MnFe₄Co₄Ni [P4mm], uniaxial strain ε = -1.5% along [110] / PBEsol / magnetization M: 1.25 μ_B/atom
Sc₄ZrFe₅ [P4/mmm], at 6 gigapascals / r2SCAN+rVV10 (remark: doubtful) / magnetization M: 0.72 μ_B/atom
UCu2P2O10 [C2/m], +1% biaxial strain in the (010) plane / r2SCAN / magnetization M: 0.00 μ_B/atom
VMoF₆ [I4/mmm] / HSE06 (remark: doubtful) / magnetization M: 0.12 μ_B/atom
CoPdNi [Imm2] / SOGGA / magnetization M: 0.94 μ_B/atom
gamma-MnS [P6₃mc] / WC (remark: not the ground state; doubtful: differences from other cells or methods may come from unequal k-meshes, smearings or other settings) / magnetization M: 2.41 μ_B/atom
Nd₂Co₂Al [Immm] / SOGGA (remark: doubtful) / magnetization M: 1.20 μ_B/atom
hexagonal Mn3Ge [P63/mmc], +1.5% uniaxial strain along [0001], other dimensions held / MS-PBEl / magnetization M: 2.50 μ_B/atom; vs lab value: unstrained Mn3Ge (D0_22, I4/mmm): saturation moment per atom 0.23 μB (298 K, composition Mn3.4Ge)
Sc₂MnPt₉ [I4/mmm] / r2SCAN (remark: not the ground state) / magnetization M: 0.41 μ_B/atom
VMnFe₄ [F4̄3m], constrained to the VMoFe₄ lattice / r2SCAN (remark: doubtful) / magnetization M: 1.91 μ_B/atom
MnCuZn6 [P4/mmm], +3% biaxial strain in the (001) plane / OFR2 / magnetization M: 0.39 μ_B/atom
MnRuI₆ [C2/m] / LDA / magnetization M: 0.63 μ_B/atom
Fe₂MnB₂ [P4/mbm] / LDA / magnetization M: 0.74 μ_B/atom
Fe4Ir8In3Ga [Pm-3m] / AM05 / magnetization M: 1.05 μ_B/atom
CrFCl₂ [Immm] / TASK / magnetization M: 0.75 μ_B/atom
FePtCu [Imm2], spiral order, spins rotating in 120° steps / AM05 / magnetization M: 0.00 μ_B/atom